[PET-OMat-S (machine-learned potential)] MgSn₄Se₅ in R3̄m: B0 = 49 GPa